| Compound | Space group | System | Theory | Remark | Substitution energy [eV] |
|---|---|---|---|---|---|
| cubic Ra2PbTeO6 | No. 225 | bismuth at the lead position, 1-in-4 replacement | PBEsol | doubtful | 0.52 |
| tetragonal LaCoC | No. 131 | gadolinium at the lanthanum position, 1-in-8 replacement | HSE06 | doubtful: it includes the strain energy of another functional's geometry | -3.63 |
| rhombohedral Sc2Rh4ZnSn | No. 166 | indium at the zinc position, 1-in-4 replacement | HSE06 | doubtful: it includes the strain energy of another functional's geometry | 0.03 |
| orthorhombic Sr2Pt4Ga3As | No. 21 | cobalt at the platinum position (site 1 of 3), 1-in-12 replacement | r2SCAN+rVV10 | doubtful: it includes the strain energy of another functional's geometry | 1.71 |
| Ta5Ru3 | P4/mmm | Hf substituting for Ta (site 3 of 3), 1 in 20 | r2SCAN+SOC | doubtful: it includes the strain energy of another functional's geometry | -0.56 |
| InGa5N5Sb | P3m1 | P substituting for N (site 3 of 5), 1 in 15 | PBEsol | - | 0.97 |
| monoclinic Mo4As3P | No. 6 | antimony at the arsenic position (site 1 of 3), 1-in-12 replacement | PBEsol | - | 1.22 |
| Au9Ga2Bi | P6/mmm | Si substituting for Ga, 1 in 6 | PBEsol | - | 0.51 |